DFT results

r2SCAN with semicore states gives a Zn atom (bonded to 4 O at 1.87 to 2.19 Å) in amorphous indium-zinc oxide (1:1 In:Zn) (pristine structure from quench run 1) (remark: such values missed their lab check; a learned potential made the glass) a QCC C_Q for Zn-67 of -34.6 MHz. r2SCAN+rVV10 predicts that a freestanding (112)-oriented tetragonal HfO₂ (P42/nmc) thin film with a thickness of 6 cation layers (3.6 x 3.6 x 5.2 Å reference cell for hkl, uncovered surfaces, symmetry kept fixed) (remark: not checked against measurements) has an energy of the parent bulk crystal relative to the bulk monoclinic (P21/c) phase of 127.8 meV per cation.